Computed values

crystal  space group  system  theory  E$_{surf}$ [J m-2]
Mn3Co3Ge2Si  P-62m  (10-11) surface  DFT-r2SCAN  1.6
CdAsP  I2$_1$2$_1$2$_1$, orthorhombic  (100) surface  r2SCAN+rVV10  0.8
Pt$_5$Si$_3$  C2/m, monoclinic  (001) surface  DFT-r2SCAN  1.2
Ir$_2$Pt$_6$BeSi$_3$  Cmmm, orthorhombic  (201) surface  DFT-r2SCAN  2.2
Co$_2$MnSn  Fm-3m, cubic  (210) surface  DFT-r2SCAN  1.9
TlPb2InSe4  C2/m  (20-1) surface  DFT-r2SCAN  0.2
MgZrRhGa  F-43m, cubic  (110) surface  DFT-r2SCAN  1.5
ordered Cd$_{0.5}$Zn$_{0.5}$P$_2$  Cc, monoclinic  (001) surface  DFT-r2SCAN  0.5
TiTaB$_2$  P2$_1$/m, monoclinic  (001) surface  DFT-r2SCAN  3.1
VSi2  F222  (013) surface  DFT-r2SCAN  2.3
Zr$_6$PbTe  Pm-3, cubic  (221) surface  r2SCAN+rVV10  1.5
PbHfS$_3$  Cmcm, orthorhombic  (011) surface  r2SCAN+rVV10  0.5
PrRu₄B₄  P4₂/n  (210)-oriented surface  DFT (LDA)  2.6
CsSnBi  P6$_3$mc, hexagonal  (0001) surface  DFT-r2SCAN  0.3
NF$_3$  R3m, rhombohedral  (21-31) surface  r2SCAN+rVV10  0.1
Zn$_2$BeO$_3$  Cmc2$_1$, orthorhombic  (310) surface  DFT-r2SCAN  1.2